Computed values

| crystal | space group | case | method | result |
|---|---|---|---|---|
| SbFeO2F2 | C2/c, No. 15 | under 2 GPa pressure | r²SCAN | first-shell Sb bond distance (max.) 2.177 Å; (V − V0)/V0 -2.841 % |
| manganese gold indium carbide Mn6AuInC2 | P4/mmm, No. 123 | - | MACE-MPA-0 (machine-learned potential) | enthalpy of formation -0.05 eV per atom |
| bismuth monoselenide | P63/mmc, No. 194 | - | GGA-PBEsol | N(E) within ~0.2 eV of EF 0.502 states/eV per atom; mean Fermi speed 8.049 10⁵ m/s |
| Ti2ZnN2 | P4mm | - | PET-OMAD-S (machine-learned potential) | enthalpy of formation -0.93 eV per atom |